Within rev-vdW-DF2, C2H2 adsorbed on (110)-oriented, Al/Ni-terminated NiAl after prior adsorption of 3.2 I atoms per nm² (0.94 nm² cell) is found to have a shortest bond from adsorbate C to surface Al of 2.03 Å, a shortest bond from adsorbate C to surface Ni of 2.09 Å, a C-H bond length within the adsorbate of 1.10 Å and a C-C bond length within the adsorbate of 1.41 Å.
Ti(CH3C(CH2)CH3)CpCl2 adsorbed on Al-terminated γ-TiAl(110) was studied in rev-vdW-DF2, where its shortest bond from adsorbate C to surface Al equals 2.11 Å, its shortest bond from adsorbate Cl to surface Al equals 2.38 Å, its longest Ti-C bond length within the adsorbate equals 2.40 Å, its longest C-C bond length within the adsorbate equals 1.52 Å and its longest Ti-Cl bond length within the adsorbate equals 2.54 Å.
Within r2SCAN+rVV10, CH2 on amorphous Al2O3 with 7.2 OH/nm² (coverage 0.90 per nm², intact) (remark: one small patch, and a learned potential made the glass; the surface is metastable, as it has a lower form; at best metastable, as a reacted form is lower in r2SCAN+rVV10; a bond of the surface opens) is found to have a shortest bond from adsorbate C to surface Al of 2.01 Å, a shortest bond from adsorbate C to surface O of 1.50 Å and a largest change in C-H bond length on adsorption of 0.017 Å.
Within r2SCAN+rVV10, CH2 adsorbed on bare RuAl(110) (coverage 1.00 per nm², intact) is found to have a shortest bond from adsorbate C to surface Al of 2.19 Å, a shortest bond from adsorbate C to surface Ru of 2.09 Å and a largest change in C-H bond length on adsorption of 0.032 Å.
CH3CH2CH2CH2 on the mixed aluminum/scandium-terminated Al3Sc (111) surface was studied in rev-vdW-DF2, where its shortest bond from adsorbate C to surface Al equals 2.14 Å, its shortest bond from adsorbate C to surface Sc equals 2.42 Å, its shortest bond from adsorbate H to surface Sc equals 2.22 Å and its longest C-C bond length within the adsorbate equals 1.53 Å.
Within rev-vdW-DF2, CH3C(C)N on Al-terminated Al3Ta(110) is found to have a shortest bond from adsorbate C to surface Al of 1.97 Å, a shortest bond from adsorbate C to surface Ta of 2.38 Å, a shortest bond from adsorbate N to surface Al of 1.91 Å, a shortest bond from adsorbate N to surface Ta of 2.40 Å, a longest C-C bond length within the adsorbate of 1.49 Å and a C-H bond length within the adsorbate of 1.10 Å.
Within rev-vdW-DF2, HCO adsorbed on the Al-terminated θ-CuAl2(001) surface is found to have a shortest bond from adsorbate C to surface Al of 2.04 Å, a shortest bond from adsorbate O to surface Al of 1.77 Å, a C-H bond length within the adsorbate of 1.10 Å and a C-O bond length within the adsorbate of 1.41 Å.
CHCHCH on the mixed aluminum/rhodium-terminated RhAl (110) surface was studied in rev-vdW-DF2, where its shortest bond from adsorbate C to surface Al equals 2.00 Å, its shortest bond from adsorbate C to surface Rh equals 2.08 Å, its longest C-H bond length within the adsorbate equals 1.11 Å and its longest C-C bond length within the adsorbate equals 1.43 Å.
Within rev-vdW-DF2, Ti(CH3NCH2)(N(CH3)2)2Cp adsorbed on Al-terminated Al3Ti(110) is found to have a shortest bond from adsorbate C to surface Al of 2.08 Å, a shortest bond from adsorbate N to surface Al of 2.05 Å, a longest Ti-C bond length within the adsorbate of 2.45 Å, a Ti-H bond length within the adsorbate of 2.06 Å, a longest Ti-N bond length within the adsorbate of 2.27 Å and a longest C-N bond length within the adsorbate of 1.48 Å.